Computed values

Q: What does rev-vdW-DF2 give for the band of the O-C stretch of CH3 bonded to O (one mode per cell) at the reacting site before the step OMe* + H* → MeOH (earlier: MeOH dissociates at a bond to H) on adsorbate-free Ru(0001) (1.0 nm² cell) (remark: not checked against measurements)?
A: The infrared intensity (per cell, field normal to the surface) is 51 km/mol.

Task: estimate the r²SCAN molecular dynamics result for the recoil ejection of AsCl from the surface of initially bare GaAs(110), then modified (added Cl: 1.5 per nm²) (kick along the outward normal to the group AsCl as a whole, which has 3 As-Ga bonds to the surface and whose As lies 1.99 Å below the highest atom, 1.35 nm² cell at 0 K, one trajectory after a recoil of 6.19 eV).
Answer: largest displacement in the slab (as the AsCl comes clear) 1.18 Å

Task: estimate the HSE06 on r²SCAN geometries result for an O atom (bonded to 2 In and 1 Ga; 3.86 Å from the defect) at interstitial H (charge +1; as a hydroxyl; nearest metals In at 2.6 Å, In at 2.6 Å, Zn at 2.7 Å, In at 2.8 Å and In at 3.3 Å) in a-InGaZnO (In:Ga:Zn = 10:1:1) (remark: such values missed their lab check; a learned potential made the glass).
Answer: quadrupole coupling C_Q of ¹⁷O 5.11 MHz

Task: estimate the r²SCAN result for an O atom (bonded to 2 Ga and 1 Zn; 2.78 Å from the defect) at an O vacancy (charge 0; the missing O was bonded to 1 Ga and 3 Zn; nearest metals Zn at 1.7 Å, Zn at 1.8 Å, Zn at 1.9 Å, Ga at 3.0 Å and Zn at 3.2 Å) in amorphous GaZnO_x (Ga/Zn = 1/2) (remark: not checked against measurements; a learned potential made the glass; includes a lasting rearrangement of the glass; with the core hole its sign may differ).
Answer: initial-state O 1s binding-energy shift (relative to its element's mean in the defect-free film) -0.23 eV and initial-state O 1s binding-energy shift (relative to the same atom without the defect) -0.02 eV

Q: What does DD-PBE0 on HSE06 geometries give for a Ca$_{\mathrm{Ga}}$-Ca$_{\mathrm{Ga}}$ pair in wurtzite gallium(III) nitride in P6$_3$mc (charge -1, spin 1/2, about Cs symmetry, nucleus: Ga with 4 N at 1.94 to 1.95 Å, 4.49 Å from the atom with the most spin, mean of 2 alike)?
A: The quadrupole coupling eQVzz/h of ⁶⁹Ga is -3.08 MHz and the net spin on the atom (in its Voronoi cell) is 0.000 electrons.

Q: What does rev-vdW-DF2 give for the reaction Al(EtCp)(CH3)* → Al(EtCp)* + CH3* on Al-terminated NiAl(100) (remark: this method puts whole depositions too far uphill; an adsorbate's ring lies on the surface, and has nearly left its metal)?
A: The reaction energy (each species adsorbed separately) is -0.36 eV.

Task: estimate the B3LYP-D4/C-PCM result for the second transition state in the aqueous cleavage of the Si-N bond of Si(OSiH3)2(NH2)-NHSiH3 (a cluster model of silicon oxynitride) by water (helped by NH3) (3 further explicit waters, etchant at 1 mol/L, associative path; at this point: H transfer).
Answer: Si-N distance (bond to the leaving group) 1.734 Å and magnitude of the imaginary frequency 1075 cm-1

Q: What does HSE06-D3(BJ)//r²SCAN+rVV10 give for the reaction O-H* + O-Zr(OH)3* → (O)2Zr(OH)2* + H2O (condensation; following O-H* + ZrCl4 → O-ZrCl3* + HCl and then O-ZrCl3* + H2O → O-ZrCl2(OH)* + HCl and then O-ZrCl2(OH)* + H2O → O-ZrCl(OH)2* + HCl and then O-ZrCl(OH)2* + H2O → O-Zr(OH)3* + HCl; the grafted Zr is bonded to one O and two OH of the surface) on hydroxylated α-phase Al$_2$O$_3$(0001) at 15.3 bridging OH per nm² (1.37 nm² cell) (remark: not checked against measurements)?
A: The activation barrier is 0.66 eV, the reverse barrier (from the adsorbed products) is 0.33 eV and the overall barrier (largest rise from any state to a later one, desorption included) is 1.32 eV.